Computed values

formula, symmetry, system, method, computed Eg [eV], observed
trigonal ordered Cd0.5Hg0.5S0.5Te0.5 (11-20), #156, 8.9 Å film, DFT (PBEsol), 1.04, -
zinc-blende CdO, -, -, HSE06+D3(BJ), 0.99, CdO (Fm-3m): optical gap 2.5 eV